Computed values

a-Al2O3 slab with 7.2 surface OH per nm², MoO2Cl2 adsorbed on a full inhibitor layer of isopropanol (bound by iPrOH + OH* → C3H7O* + H2O; 3.6 per nm²), 1.11 nm² slab cell, gas phase at 10 Pa by transition-state theory on ωB97M-V//r2SCAN+rVV10 (remark: not checked against measurements; one patch of a glass that a learned potential made; the slab has a lower form; with estimated vibrations) -> log10 of the equilibrium fractional coverage by the intact molecule, ignoring reactions (400 °C) -9.5
Ru (0001), bare, pentakis(dimethylamido)tantalum adsorbed on a full inhibitor layer of butanethiol (bound by BuSH → C4H9S* + ½ H2; 5.7 per nm²), 1.57 nm² slab cell, gas phase at 10 Pa by transition-state theory on optB88-vdW//r2SCAN+rVV10 (remark: not checked against measurements; with estimated vibrations) -> log10 of the equilibrium fractional coverage by the intact molecule, ignoring reactions (250 °C) -8.1
W (110), bare, (cyclopentadienyl)tris(dimethylamido)hafnium adsorbed on a full inhibitor layer of butylamine (bound by BuNH2 → C4H10N* + ½ H2; 6.1 per nm²), 1.48 nm² slab cell, gas phase at 10 Pa by transition-state theory on rev-vdW-DF2//r2SCAN+rVV10 (remark: not checked against measurements; with estimated vibrations) -> log10 of the equilibrium fractional coverage by the intact molecule, ignoring reactions (250 °C) -11.0
Mo (110), bare, tricarbonyl(trimethylenemethane)ruthenium adsorbed on a full inhibitor layer of trimethoxy(propyl)silane (bound by Si(nPr)(OMe)3 → SiC5H13O2* + CH2O* + ½ H2; 2.0 per nm²), less one molecule per cell,, 1.54 nm² slab cell, gas phase at 10 Pa by transition-state theory on optB88-vdW//r2SCAN+rVV10 (remark: not checked against measurements; the adsorbed molecule has taken so much charge that it has all but reacted; with estimated vibrations) -> log10 of the equilibrium fractional coverage by the intact molecule, ignoring reactions (250 °C) 0.0
amorphous SiO2 with 4.1 OH per nm², (3-aminopropyl)triethoxysilane adsorbed, 1.45 nm² cell, gas at 10 Pa by transition-state theory on optB88-vdW//r2SCAN+rVV10 (remark: not checked against measurements; one patch of a glass that a learned potential made; the slab has a lower form) -> log10 of the equilibrium fractional coverage by the intact molecule, ignoring reactions (250 °C) 0.0
clean TiN(100), butyl(dimethylamino)dimethylsilane adsorbed, 1.16 nm² slab cell, gas phase at 10 Pa by transition-state theory on optB88-vdW//r2SCAN+rVV10 (remark: not checked against measurements; crowded by its periodic images) -> log10 of the equilibrium fractional coverage by the intact molecule, ignoring reactions (250 °C) -2.5
amorphous Si3N4 with surface densities of 4.3 NH2 and 4.3 NH per nm², tricarbonyl(trimethylenemethane)ruthenium adsorbed on a full inhibitor layer of benzenethiol (bound by PhSH + NH2* → C6H5S* + NH3; 3.4 per nm²), 1.16 nm² slab cell, gas phase at 10 Pa by transition-state theory on optB88-vdW//r2SCAN+rVV10 (remark: not checked against measurements; one patch of a glass that a learned potential made; the slab has a lower form; with estimated vibrations) -> log10 of the equilibrium fractional coverage by the intact molecule, ignoring reactions (250 °C) -8.3
Cu (111), bare, bis(cyclopentadienyl)cobalt adsorbed on a full inhibitor layer of butanethiol (bound by BuSH → C4H9S* + ½ H2; 6.1 per nm²), less one molecule per cell,, 1.48 nm² slab cell, gas phase at 10 Pa by transition-state theory on rev-vdW-DF2//r2SCAN+rVV10 (remark: not checked against measurements; with estimated vibrations) -> log10 of the equilibrium fractional coverage by the intact molecule, ignoring reactions (250 °C) -9.5
a-TiO2 slab with 4.1 surface OH per nm², tricarbonyl(trimethylenemethane)ruthenium adsorbed on a full inhibitor layer of butylphosphonic acid (bound by BuPO3H2 + OH* → PC4H10O3* + H2O; 3.4 per nm²), 1.46 nm² slab cell, gas phase at 10 Pa by transition-state theory on rev-vdW-DF2//r2SCAN+rVV10 (remark: not checked against measurements; one patch of a glass that a learned potential made; with estimated vibrations) -> log10 of the equilibrium fractional coverage by the intact molecule, ignoring reactions (250 °C) -8.2
amorphous HfO2 with 6.7 OH per nm², MoCl5 adsorbed on a full inhibitor layer of acetylacetone (enol) (bound by Hacac + OH* → C5H7O2* + H2O; 3.3 per nm²), less one molecule per cell,, 1.19 nm² cell, gas at 10 Pa by transition-state theory on HSE06-D3(BJ)//r2SCAN+rVV10 (remark: not checked against measurements; its electronic state is in doubt; one patch of a glass that a learned potential made; with estimated vibrations) -> log10 of the equilibrium fractional coverage by the intact molecule, ignoring reactions (400 °C) -7.9